Calculated properties

At the ωB97X-D3(BJ) level, gaseous CoEt(CO)4⁻ (doublet, rearranged, anion of: tetracarbonyl(ethyl)cobalt) shows a shortest Co-C distance of 1.765 Å.